The reaction O-H* + PH2(tBu) → O-PH(tBu)* + H2 (PH2(tBu) = (tert-butyl)phosphine) on amorphous Al2O3 with 7.2 OH per nm² (1.11 nm² cell) was studied in r²SCAN+rVV10 (remark: one patch of a glass that a learned potential made; the slab has a lower form), where its d_P-O (new bond, product state) equals 1.61 angstrom. Within r²SCAN+rVV10, the reaction O-H* + PH2(tBu) → O-PH(tBu)* + H2 (PH2(tBu) = (tert-butyl)phosphine) on a-SiO<sub>2</sub> with a surface OH coverage of 4.1 per nm² (1.45 nm² cell) (remark: one patch of a glass that a learned potential made; the slab has a lower form) is found to have a d_P-O (new bond, product state) of 1.65 angstrom.